Calculated properties

MACE-MPA-0 (machine-learned potential) gives a neutral In-on-Al antisite (next to 3 P and 1 Sb) in InAlPSb (R3m) (32-atom cell, from the pure elements) a ΔE_f of 0.12 eV.
r²SCAN+rVV10 predicts that SrV2O5 (P21/m) has a max. atomic spin moment m_s of 0.765 μ_B.
rVV10 predicts that Ga substituting for Pt (next to 5 S and 1 Se) in Pt4S3Se3Te2 (P1) (1 in 8) has a substitution energy of -0.59 eV.
HSE06 predicts that a (010)-oriented surface of β-CdO₄U (film thickness 10.6 Å) has a calculated band gap of 3.80 eV.
r²SCAN predicts that a neutral Ga vacancy (13-fold site) in IrGa2 (P-62m) (27-atom cell, Ga-rich) has a ΔE_f of 0.92 eV.
HSE06 gives a (112̄0)-oriented surface of Cd₂PbSTe₂ (P3m1, trigonal) (film thickness 9.3 Å) a surface energy σ of 0.19 J/m².
PBEsol predicts that AlIn₄N₃P₂ (R3m, rhombohedral) has an E_f of -0.08 eV/atom.
In the lab, O2Ti (rutile, P42/mnm) shows an electron affinity of 4 eV. WC predicts that a (001)-oriented surface of O₂Ti (Pnma, orthorhombic) (film thickness 13.6 Å) has an electron affinity of 4.12 eV.
r²SCAN gives AsSbSc₂ (P4/mmm, tetragonal) an E_f of -1.31 eV/atom.
LDA gives a (112̄0)-oriented surface of AuBi₂Sb (R3̄m, rhombohedral) (film thickness 10.7 Å) (remark: doubtful) an electronic DOS in a window of about ±0.2 eV centered on the Fermi energy of 0.437 states/eV per atom.
HSE06 predicts that Sr_Ca in BiCaPd₆ (P4/mmm, tetragonal) (1 out of 4) has a substitution energy of 0.57 eV.
HSE12s predicts that a (101̄0)-oriented surface of AgHf₆Sb₂ (P6̄2m, hexagonal) (film thickness 6.7 Å) has a workfunction of 4.08 eV.
MS1 gives a (101)-oriented surface of AlIn₄Ti₅ (P4/mmm, tetragonal) (film thickness 11.6 Å) an electronic DOS in a window of about ±0.2 eV centered on the Fermi energy of 0.821 states/eV per atom.
r²SCAN+SOC gives S_Sb (site 2 of 4) in Al₇As₄GaSb₄ (R3m, rhombohedral) (1 out of 12) (remark: doubtful: it includes the strain energy of another functional's geometry) a substitution energy of 0.06 eV.
PBEsol+U predicts that GeO₈SiU₂ (I4̄, tetragonal) (remark: doubtful: it includes the strain energy of another functional's geometry) has a mixing energy relative to UGeO₄ and USiO₄ in the I41/a structure of 8.396 meV atom⁻¹.
EAM (force field) gives the (101) surface of PtAu4 (I4/m) (6.9 Å film) a surface energy σ of 0.74 J/m².
r²SCAN gives the (11-20) surface of GaAl4P2As3 (R3m) (5.9 Å film) an electron affinity of 4.97 eV.
r²SCAN predicts that a (110)-oriented surface of Ga₂In₃Te₅ (I4/mmm, tetragonal) (film thickness 9.1 Å) has a workfunction of 4.68 eV.
PET-MAD-S 1.6 (machine-learned potential) predicts that Al₄BaGe₄Sr (Cmmm, orthorhombic) (remark: doubtful: it relaxed to a cell whose proportions differ from the given one's by over 8%) has a θ_D^el of 255.9 K.
rVV10 gives Pb_Bi (next to 3 S and 3 Te) in Bi₃S₄Sb₃Te₅ (P1, triclinic) (1 out of 6) a lattice parameter a of 4.248 Å, a b-axis length of 10.21 Å, a c lattice constant of 11.29 Å, a mean dopant–neighbour distance over the 6 closest atoms of 3.144 Å and an atomic volume change ΔΩ/Ω_0 of -0.272 %.
r²SCAN predicts that chalcopyrite GeSb₂Zn (I4̄2d, tetragonal) has a Hill shear modulus of 32.73 GPa, an E_VRH of 81.56 GPa, a single-crystal elastic constant C11 of 83.77 GPa, a single-crystal elastic constant C12 of 38.34 GPa, a single-crystal elastic constant C13 of 38.35 GPa and a single-crystal elastic constant C33 of 83.92 GPa.
r²SCAN+SOC predicts that Pd_Mo in beta-B₂Mo (R3̄m, rhombohedral) (25% Pd doping) has an electronic DOS in a window of about ±0.4 eV centered on the Fermi energy of 0.193 states/eV per atom.
r²SCAN-L predicts that AlCuMg₂ (P6₃/mmc, hexagonal) has an electronic DOS in a window of about ±0.2 eV centered on the Fermi energy of 0.260 states/eV per atom.
LDA predicts that a two-dimensional (2D) nanosheet of RuS (P4/nmm, tetragonal) (2 monolayers) has an electronic DOS in a window of about ±0.2 eV centered on the Fermi energy of 0.308 states/eV per atom.